DFT results

[r2SCAN] monoclinic NaSr2Ta5O10 in P21/m, no. 11: bulk modulus B = 166 GPa
[r2SCAN] orthorhombic CaCd(AsO4)(OH) in Pnnm, no. 58: bulk modulus B = 63 GPa
[r2SCAN] L12 VAl3 in Pm-3m: bulk modulus B = 102 GPa
[r2SCAN+rVV10] hexagonal Mo3OsIr3 in P63/m, no. 176: bulk modulus B = 347 GPa
[r2SCAN] rhombohedral ScHf2Ti6N9 in R-3, no. 148: bulk modulus B = 273 GPa
[r2SCAN+rVV10] monoclinic In5Te6 in C2/m, no. 12: bulk modulus B = 44 GPa
[r2SCAN] orthorhombic LaCo2AsN in Cmcm, no. 63: bulk modulus B = 139 GPa
[r2SCAN] rhombohedral Li2Be8C3N2 in R-3m, no. 166: bulk modulus B = 162 GPa
[r2SCAN] tetragonal Ni2Pd3Pt5 in P4/mmm, no. 123: bulk modulus B = 227 GPa
[r2SCAN+rVV10] monoclinic Bi2O3(SeO4) in P21/c, no. 14: bulk modulus B = 53 GPa
[r2SCAN+rVV10] tetragonal Li2Al2GeTe6 in I-42d, no. 122: bulk modulus B = 31 GPa
[r2SCAN] rhombohedral Y2Bi12GeRuO24 in R-3, no. 148: bulk modulus B = 67 GPa
[r2SCAN] rhombohedral Na2MnPt3 in R-3m, no. 166: bulk modulus B = 107 GPa
[r2SCAN] monoclinic Fe3Ga2 in C2/m, no. 12: bulk modulus B = 116 GPa
[r2SCAN+rVV10] rhombohedral Ca3LaSb3 in R-3, no. 148: bulk modulus B = 39 GPa
[r2SCAN+rVV10] rhombohedral Sr2MgCdSb2Te in R3m, no. 160: bulk modulus B = 41 GPa
[r2SCAN+rVV10] tetragonal ordered Sr0.75Ca0.25Bi3 in P4/mmm, no. 123: bulk modulus B = 49 GPa
[r2SCAN+rVV10] tetragonal NaCrAs in P4/nmm, no. 129: bulk modulus B = 45 GPa
[r2SCAN+rVV10] orthorhombic Rb2Cu2ZrTe4 in C222, no. 21: bulk modulus B = 28 GPa
[r2SCAN] orthorhombic Mg2Zn in Fddd, no. 70: bulk modulus B = 51 GPa
[r2SCAN+rVV10] orthorhombic GeTa2Te4 in Pnnm, no. 58: bulk modulus B = 62 GPa
[r2SCAN] tetragonal Li2BaRuSi in P4/nmm, no. 129: bulk modulus B = 26 GPa
[r2SCAN] orthorhombic La5Sn4 in Pnma, no. 62: bulk modulus B = 48 GPa
[r2SCAN] rhombohedral Nd3Y3Mg23 in R3m, no. 160: bulk modulus B = 42 GPa
[r2SCAN+rVV10] monoclinic HgZnGa3As3Se2 in Cm, no. 8: bulk modulus B = 68 GPa
[r2SCAN] tetragonal Zr2MnIr5B2 in P4/mbm, no. 127: bulk modulus B = 255 GPa
[r2SCAN+rVV10] PbSnTe2 in P21/m: bulk modulus B = 25 GPa
[r2SCAN+rVV10] rhombohedral La3AsSe3 in R3c, no. 161: bulk modulus B = 70 GPa
[r2SCAN+U] FeTi3TaO10 in P42nm: bulk modulus B = 226 GPa
[r2SCAN] trigonal NaYBi2MgI12 in P312, no. 149: bulk modulus B = 8 GPa
[r2SCAN+U] Mn35Sb2O40 in P-1: bulk modulus B = 144 GPa
[r2SCAN] triclinic Mg3HfBe2B26 in P-1, no. 2: bulk modulus B = 177 GPa